First-principles data

Formula  Space group  System  Method  Remark  Result
TaPd$_3$  P6$_3$/mmc, hexagonal  (0001) surface, thickness t = 11.5 Å  r2SCAN+SOC  -  E$_{surf}$ 1.82 J m-2
ordered Mg$_{0.75}$Hg$_{0.25}$Se  Pmn2$_1$, orthorhombic  Cd incorporated on the Hg sublattice, 1 in every 4 substituted  PBEsol+D3(BJ)  doubtful: it includes the strain energy of another functional's geometry  substitutional energy -0.69 eV